Calculated properties

Ti substituting for one Mo atom 0.7 Å beneath the stepped Mo(321) surface by rev-vdW-DF2 (remark: this method missed its lab check on pure metals) -> substitution energy (Ti taken from solid Ti, Mo returned to solid Mo) -0.98 eV, segregation energy (from the like site 4.0 Å deep, negative if this site is favored) -0.12 eV
Br in place of one Nb atom 4.1 Å below the Si-terminated NbSi2(10-12) surface, Br relaxes off the site by r²SCAN+rVV10 on rescaled rev-vdW-DF2 geometries (remark: the same calculation in rev-vdW-DF2 missed its lab check on pure metals; a host atom moved far off its site) -> substitution energy (Br taken from gaseous HBr minus ½ H2, Nb returned to solid Nb) 6.21 eV
Au_Zr in a-Zr₆₁Ni₃₉, averaged over the different sites by r2SCAN meta-GGA (remark: not checked against measurements; a learned potential made the glass; only 2 sites gave a value) -> substitution energy (against bulk Au and bulk Zr) -0.36 eV
W in place of one Si atom 0.3 Å below the Ni/Si-terminated NiSi(111) surface, axes b < a < c, W relaxes off the site by RPBE on rescaled rev-vdW-DF2 geometries (remark: the same calculation in rev-vdW-DF2 missed its lab check on pure metals) -> substitution energy (W taken from solid W, Si returned to solid Si) 2.52 eV, segregation energy (from the like site 4.9 Å deep, negative if this site is favored) -0.35 eV
Ti_Ta in a-Ta₅₀N₃₂O₁₈, averaged over the different sites by PBEsol on r²SCAN geometries (remark: not checked against measurements; a learned potential made the glass) -> substitution energy (against bulk Ti and bulk Ta) -1.16 eV
Si-terminated IrSi(011) with one Ir atom 3.5 Å below the surface replaced by C, b < a < c setting, C relaxes off-site by BEEF-vdW on rescaled rev-vdW-DF2 geometries (remark: the same calculation in rev-vdW-DF2 missed its lab check on pure metals; a whole plane shifted sideways, so it may depend on the slab's size) -> substitution energy (C taken from gaseous CH4 minus 2 H2, Ir returned to solid Ir) 4.29 eV
substitutional Ru impurity at a lattice site 3.7 Å beneath the (110) surface of Cu by RPBE on rescaled rev-vdW-DF2 geometries (remark: the same calculation in rev-vdW-DF2 missed its lab check on pure metals) -> substitution energy (Ru taken from solid Ru, Cu returned to solid Cu) 0.90 eV
Zn in place of one Rh atom 0.2 Å below the Al/Rh-terminated RhAl(110) surface by rev-vdW-DF2 (remark: this method missed its lab check on pure metals) -> substitution energy (Zn taken from solid Zn, Rh returned to solid Rh) 1.02 eV, segregation energy (from the like site 4.3 Å deep, negative if this site is favored) -1.55 eV